Simulation summary

[ωB97M-V/C-PCM//B3LYP-D4] aqueous cleavage of the Si-C bond of Si(OH)3-CH=CH2 (a cluster model of a low-k film, as made or after a plasma) by water, direct reaction in pure water with 3 more waters included explicitly, no intermediate adduct (remark: this method missed its lab check): G(reactant complex) − G(separated reactants) at 25 °C = 13.0 kJ/mol, Gibbs energy of the transition state relative to the separated reactants (Si-O forms, Si-C breaks and 4 H transfers, 25 °C) = 172.7 kJ/mol, free energy of the product complex with respect to the isolated reactants at 25 °C = -78.0 kJ/mol
[r²SCAN ΔSCF on r²SCAN+rVV10 geometries] bare NiSi(010), in the setting Pnma, whose b is the shortest axis, F atom (bonded to C; one of 6 alike) of intact adsorbed hexafluorobutadiene, coverage 0.89 per nm² (remark: not checked against measurements; the thin slab distorts; the surface is metastable, as it has a lower form; at best metastable, as a reacted form is lower): F 1s core-electron binding energy (CEBE) shift vs. isolated C4F6 (F attached to C, 1.31 Å from the adjacent heavy atom), with the work function of the surface without adsorbate added = -3.87 eV, initial-state part of the F 1s shift (relative to F bonded to C in gaseous C4F6, 1.31 Å from its heavy neighbour, after adding the adsorbate-free surface's work function) = -1.35 eV, final-state (screening) part of the F 1s shift (relative to F bonded to C in gaseous C4F6, 1.31 Å from its heavy neighbour, after adding the adsorbate-free surface's work function) = -2.52 eV
[r²SCAN ΔSCF on r²SCAN+rVV10 geometries] pristine Ir(111), Cl atom (bonded to 3 Ir of the surface) of reacted WOCl4 (split into Cl3OW (on Ir) and Cl (on Ir)), surface concentration Γ = 0.98 nm⁻² (remark: its lab check passed, but had no case like this; other products may be lower): chlorine 2p3/2 electron binding energy below the Fermi level after calibration against a single experimental peak = 198.71 eV
[DFT (r2SCAN)] monoclinic ZrO2 (space group P21/c), Ru on Zr's site, net spin 0 μB at charge -2 and 1 μB at charge -3 (remark: one charge is never the lowest (negative U); one charge would lose its carrier to a band): mass-weighted displacement ΔQ between charge states -2 and -3 = 10.25 amu^½ Å, largest single-atom relaxation between charge states -2 and -3 = 0.95 angstrom
[rev-vdW-DF2] cleavage of fluorine from surface-bound AlFI, with AlI and F both staying adsorbed, on Al3Ta(110) terminated by aluminum (remark: this method puts whole depositions too far uphill; the surface itself rearranges): ΔEr (each adsorbed species calculated separately) = 0.55 eV
[DFT (r2SCAN)] In-Ga-Zn oxide (amorphous, 2:1:1 metal atomic ratio), O atom (bonded to 1 In and 3 Zn; 3.52 Å from the defect) at an O vacancy holding two H (charge +2; as one H on metal and a hydroxyl; the missing O was bonded to 3 In and 1 Zn; nearest metals Zn at 1.8 Å, In at 2.1 Å, In at 2.4 Å, In at 2.4 Å and Ga at 3.8 Å) (remark: such values missed their lab check; a learned potential made the glass): ¹⁷O QCC (C_Q) = 3.77 MHz, EFG asymmetry parameter η = 0.55
[RPBE//r²SCAN+rVV10] structurally rearranged, initially clean (001) face of monoclinic HfO2 that has adsorbed 5.7 HCl molecules per square nanometer, reaction HCl(g) → HCl(surface, split or whole), 1.05 nm² surface cell (remark: not checked against measurements; a rebuilt layer, which a real surface needn't reach): integral reaction energy at this coverage, averaged from zero coverage = -0.75 eV, interval-averaged reaction energy (coverage from 2.8/nm² to the current coverage) = -0.26 eV
[ωB97M-V/SMD//B3LYP-D4] aqueous-phase reaction in which the HO2⁻ anion oxidizes the Si-H bond of a SiH2(SiH3)-H cluster used to model silicon, reactants plus 3 explicit H2O, etchant conc. 1 M, multistep oxidative route (remark: this method missed its lab check): reactant complex (RC) electronic energy relative to infinitely separated reactants = -24.0 kJ/mol, TS1 electronic energy relative to the free reactants (Si-O bond forms) = -24.6 kJ/mol, relative electronic energy of the adduct intermediate (separated reactants set to zero) = -31.4 kJ/mol, electronic energy of the second transition state relative to the separated reactants (H-O forms, Si-H breaks, O-O breaks and H transfer) = 36.0 kJ/mol, product complex (PC) electronic energy relative to infinitely separated reactants = -469.6 kJ/mol
[RPA@PBEsol//r²SCAN+rVV10] H2S adsorbed on bare Cu(111), coverage 1.14 per nm², intact (remark: this method missed its lab check): electronic adsorption energy ΔE_ads, exothermic negative = -0.31 eV
[rev-vdW-DF2] OH_S substitutional complex in monolayer 1T-PtS2 without substrate (remark: its spin or shape changed in this method; such values missed their lab check): (0/+) charge transition level above the VBM = 0.90 eV, donor ionization energy (0/+) = 0.86 eV, absolute (+1/0) transition level (vacuum level = 0) = -5.66 eV, acceptor ionization energy (-/0) = 1.64 eV, (-/0) charge transition level below the CBM = 0.12 eV, absolute (0/-1) transition level (vacuum level = 0) = -4.92 eV
[DFT (r2SCAN)] the Σ59 (7-13)[11-2] symmetric tilt grain boundary in rock-salt HfN: r_void,max (void center to nearest nucleus) = 2.31 angstrom
[PBEsol ΔSCF on r²SCAN+rVV10 geometries] bare Si(100), with buckled dimers (p(2×2)), surface Si atom (bonded to 3 Si, and to O of the adsorbate; 0.4 Å below the adsorbate-free surface's top heavy atom) beside intact adsorbed W(CO)6, coverage 0.85 per nm² (remark: its lab check passed, but had no case like this; at best metastable, as a reacted form is lower): Si 2p3/2 core-electron binding energy (CEBE) from the adsorbate-free substrate's vacuum level on a scale anchored to one measured line = 105.31 eV, binding energy offset of the silicon 2p3/2 photoemission peak from the substrate's own peak = 0.97 eV
[HISS] missing O atom near the interface of amorphous HfO2 with amorphous InGaZn4O7, at a depth of 2.9 Å in amorphous InGaZn4O7 from interface 2, with 1 Ga and 3 Zn nearest neighbors (remark: one site in one model; shallow levels aren't counted; a lower structure may be missing): thermodynamically stable charge state for all Fermi levels in the gap of amorphous InGaZn4O7 = 2 e
[PBEsol ΔSCF on r²SCAN+rVV10 geometries] Mo(110), with half a layer of O in threefold hollows (2×1), S atom (bonded to H and C, and to Mo of the surface) of intact adsorbed BuSH, coverage 0.89 per nm² (remark: its lab check passed, but had no case like this; at best metastable, as a reacted form is lower): sulfur 2p3/2 electron binding energy below the Fermi level after calibration against a single experimental peak = 163.64 eV
[PBEsol ΔSCF on r²SCAN+rVV10 geometries] Si0.5Ge0.5(100)-(2×1), with one H on each dimer atom, N atom (in C6H18N3Sn; bonded to 2 C and Sn; one of 3 alike) of reacted Sn(NMe2)4 (split into C6H18N3Sn (on Ge) and C2H6N (on Si)), coverage 0.82 per nm² (remark: its lab check passed, but had no case like this; one random arrangement of the alloy; other products may be lower): N 1s core-electron binding energy (CEBE) from the adsorbate-free substrate's vacuum level on a scale anchored to one measured line = 402.44 eV
[r²SCAN with semicore states] amorphous In-Ga-Zn oxide (In:Ga:Zn = 3:2:1), In atom (bonded to 5 O at 2.09 to 2.21 Å), defect-free, quenched sample 2 (remark: such values missed their lab check, which had only other elements; a learned potential made the glass; the sign means little, as η is near 1): ¹¹⁵In quadrupole coupling C_Q (eQV_zz/h) = 266 MHz
[scalar-relativistic MP2] an isolated pair of neutral Ga and Hg atoms, lowest electronic state found, relative to the separate atoms (remark: not checked against measurements): two-body interaction energy at 2.4 Å separation = -0.036 eV, two-body interaction energy at 2.6 Å separation = -0.224 eV
[DFT (PBEsol)] OSiMe3/OH-terminated a-SiO2 (2.1 and 2.1 groups/nm², respectively), band of the O-H stretch of weakly hydrogen-bonded OH bonded to Si (2 modes per cell), cell area 1.5 nm² (remark: one small patch, and a learned potential made the glass): average length of the stretching bonds = 0.981 angstrom
[HSE06 on r²SCAN+rVV10 geometries] Al_Hf–V_O pair at the 180° domain wall lying in the (010) plane of the polar o-phase (Pca2₁) of HfO2, X2^- mode changes sign across the DW, polar layers unshifted (locally Pbca), q = +1, pair at (0, 0, 0) and (-0.25, -0.25, 0.25) in the nonpolar reference cell, O_3c site, 1 pair/53 Å² of DW (remark: not checked against measurements; the wall slides freely from some places; uncorrected for its images' field, which can attract the wall): defect–wall interaction energy, with attraction counted as positive = -0.027 eV
[transition-state theory on r²SCAN+rVV10] a-Si3N4 with 4.3 NH2/nm² and 4.3 NH/nm², reaction [C5H7O2]* + HfCp(OMe)3 → OMe* + [C5H7O2]Hf(C5H5)(OMe)2 (HfCp(OMe)3 = (cyclopentadienyl)trimethoxohafnium) at a full inhibitor layer of acetylacetone (enol) (bound by Hacac + NH2* → C5H7O2* + NH3; 3.4 per nm²), A = 1.16 nm², P = 10 Pa (remark: not checked against measurements; from a constrained structure, not a true saddle; its edge-sharing tetrahedra may be unusually reactive; one patch of a glass that a learned potential made; the final products' energy is unknown; the slab has a lower form; with estimated vibrations): log10 of the net turnover frequency in s⁻¹ at 150 °C, neglecting competing reactions = -46.6, log10 of the net turnover frequency in s⁻¹ at 250 °C, neglecting competing reactions = -38.7, log10 of the net turnover frequency in s⁻¹ at 350 °C, neglecting competing reactions = -33.4
[DFT (r2SCAN)] amorphous gallium-zinc oxide (1:1 Ga:Zn), Ga atom (neighbours O at 1.78, 1.84 and 1.87 Å; nearest metal Zn at 2.71 Å; 1.93 Å from the defect) with the most spin in its sphere at an O vacancy holding two H (charge +1; as H2; the missing O was bonded to 2 Ga and 2 Zn; nearest metals Ga at 1.9 Å, Zn at 2.4 Å, Zn at 3.0 Å, Zn at 3.0 Å and Ga at 3.1 Å) (remark: a learned potential made the glass; this form is never the stable one in HSE06): s-orbital spin population in the atom's PAW sphere = 0.068 electrons, p contribution to the atom's net spin in its projector augmented-wave (PAW) sphere = 0.078 electrons, on-site d spin population (PAW sphere) = 0.014 electrons
[PBEsol on HSE06 geometries] cubic C (space group Fd-3m), point defect F_{C}, charge +2, spin 1/2, about C3v symmetry, nucleus: C with 4 C at 1.53 to 1.57 Å, 2.31 Å from the atom with the most spin, mean of 6 alike: ¹³C Fermi contact term a = 9.72 MHz, dipolar ¹³C hyperfine coupling constant T (A∥ = a_iso + 2T) = 1.55 MHz, ∫(ρ↑ − ρ↓) dV over the atom's Voronoi cell = 0.013 electrons
[r²SCAN+rVV10//rev-vdW-DF2] Ir2Al9 (space group P21/c): ΔHf(298 K), harmonic approximation = -0.529 eV/atom
[optB88-vdW//rev-vdW-DF2] decomposition of adsorbed CH2NH to adsorbed CH2 and adsorbed NH on the Pt(111) surface (remark: the same calculation in rev-vdW-DF2 missed its lab check): activation energy from the adsorbed reactant = 1.79 eV, transition-state energy relative to the gas-phase reactant = 0.33 eV